We ran LDA on r2SCAN+rVV10 geometries on Zr in place of Nb at the 180° domain wall on (11-20) in R3c LiNbO3 (the Y wall, charge -1, defect at (0.5, 0.5, 0.5) of the non-polar parent's rhombohedral cell, one defect per 82 Å² of wall) (remark: not checked against measurements; uncorrected for its images' field, which can attract the wall) and found that its barrier for the wall to step through the defect (easier direction) is 0.128 eV, its barrier for the wall to step through the defect (harder direction) is 0.130 eV, its highest overall climb for the wall to pass the defect (easier direction) is 0.220 eV and its highest overall climb for the wall to pass the defect (harder direction) is 0.224 eV.
We ran HSE06 on r2SCAN geometries on a Ga atom (bonded to 4 O at 1.80 to 1.85 Å) in melt-quenched amorphous InGaZnO4 (quench rate 3 K/ps) (sample 4, generated by quenching, no defect introduced) (remark: such values missed their lab check; a learned potential made the glass) and found that its quadrupole coupling C_Q of ⁷¹Ga is 11.2 MHz.